r²SCAN+rVV10 predicts that a freestanding (011)-oriented monoclinic ZrO₂ (P21/c) thin film with a thickness of 8 cation layers (H₂O adsorbed on both faces, 2 per 38 Å² on each) (remark: not checked against measurements) has a CN_eff (cation layer 1 from the surface, two-face average) of 6.0, a CN_eff (cation layer 2 from the surface, two-face average) of 6.7, a CN_eff (cation layer 3 from the surface, two-face average) of 6.7 and a CN_eff (cation layer 4 from the surface, two-face average) of 6.7.
r²SCAN+rVV10 predicts that a freestanding (1̄01)-oriented monoclinic Hf₀.₅Zr₀.₅O₂ (P21/c) thin film with a thickness of 8 cation layers (hafnium and zirconium in alternating planes, 1 × (replacement of 3 O with 2 N) on each side per 35 Å² surface cell) (remark: not checked against measurements) has a CN_eff (cation layer 1 from the surface, two-face average) of 4.9, a CN_eff (cation layer 2 from the surface, two-face average) of 6.3, a CN_eff (cation layer 3 from the surface, two-face average) of 6.8 and a CN_eff (cation layer 4 from the surface, two-face average) of 6.8.
r²SCAN+rVV10 gives a substrate-free HfO₂ film with a thickness of 8 cation layers, cut parallel to the (011) plane of the polar Pca21 crystal (P ∥ c, 4 H₂O(ads) per face, 37 Å² cell) (remark: not checked against measurements) a CN_eff (cation layer 1 from the polarization's positive face) of 6.5, a CN_eff (cation layer 2 from the polarization's positive face) of 6.8, a CN_eff (cation layer 3 from the polarization's positive face) of 6.5, a CN_eff (cation layer 4 from the polarization's positive face) of 6.5, a CN_eff (cation layer 5 from the polarization's positive face) of 6.5 and a CN_eff (cation layer 6 from the polarization's positive face) of 6.6.